{"formula": "Cr2MnO4", "sg": "I41/amd", "case": "Bi substitutional on Mn (Bi_Mn), 1 out of 4", "xc": "DFT-PBEsol", "lattice constant a [Å]": 5.996, "lattice constant c [Å]": 8.463, "mean distance from the doped site to its 4 nearest neighbours [Å]": 2.188, "change in volume per atom [%]": 4.742}
{"formula": "Sr4Ca4Sn3Ge", "sg": "Pm", "xc": "DFT-PBEsol", "computed band gap [eV]": 0.29}
{"formula": "NbMoSSe3", "sg": "P3m1", "case": "neutral S vacancy, 24-atom cell", "xc": "TPSS", "remark": "doubtful", "density of states within about 0.4 eV of the Fermi level [states/eV per atom]": 0.264}
{"formula": "(101)-oriented rutile magnesium fluoride surface", "case": "5.2 Å thick film", "xc": "DFT (r2SCAN)", "mean distance to the nearest neighbour [Å]": 1.917, "distance between the film's outermost nuclei [Å]": 3.957, "shortest distance between two atoms [Å]": 1.884}
{"formula": "(110)-oriented ordered Hf0.5Ti0.5NiSn surface", "sg": "Pmn21", "case": "7.6 Å thick film", "xc": "WC", "work function [eV]": 3.78}
{"formula": "Ga4AlSb2As3", "sg": "Cm", "xc": "MACE-MPA-0 (machine-learned potential)", "volume [Å³ per atom]": 25.9}
{"formula": "carbon", "sg": "Fmmm", "case": "2D sheet, number of layers: 3", "xc": "DFT (LDA)", "cleavage energy [J/m²]": 0.12}
{"formula": "(110)-oriented ordered CuIn0.5Al1.5 surface", "sg": "Fmm2", "case": "6.5 Å thick film", "xc": "PBEsol+D3(BJ)", "work function [eV]": 4.45}
{"formula": "InScAl2O6", "sg": "R3", "xc": "DFT-PBE", "electron effective mass [electron masses]": 0.42}
{"formula": "indium nitride", "case": "neutral N-site vacancy (V_N), 36-atom supercell", "xc": "DFT (LDA)", "mean outward shift of the defect site's first shell of neighbours [Å]": -0.062, "largest shift of a host atom [Å]": 0.076}
{"formula": "(110)-oriented cubic boron arsenide surface", "case": "15.3 Å thick film", "xc": "PBE+D3(BJ)", "remark": "doubtful: it includes the strain energy of another functional's geometry", "surface energy [J/m²]": 1.93}
{"formula": "(110)-oriented thortveitite-type cadmium pyroarsenate surface", "sg": "C2/m", "case": "16.4 Å thick film", "xc": "DFT-PBEsol", "electron affinity [eV]": 5.43}
{"formula": "Zr4CN3", "sg": "Pm-3m", "case": "neutral N vacancy, 32-atom cell, from the pure elements", "xc": "DFT-PBEsol", "formation energy [eV]": 3.63}
{"formula": "GeSb2S2Te2", "sg": "R3m", "case": "2D sheet, number of layers: 2", "xc": "rVV10", "remark": "doubtful", "electron affinity [eV]": 6.13}
{"formula": "Sb2SSeTe", "sg": "R3m", "case": "2D sheet, 1-layer slab", "xc": "hybrid DFT (HSE06)", "computed smallest direct gap [eV]": 1.346}
{"formula": "ordered Cd0.5Zn0.5Se", "sg": "R3m", "case": "In substitutional on Cd (In_Cd), 1 out of 7", "xc": "DFT-PBE", "lattice constant a [Å]": 4.232, "lattice constant c [Å]": 20.90, "mean distance from the doped site to its 4 nearest neighbours [Å]": 2.663, "change in volume per atom [%]": 1.477}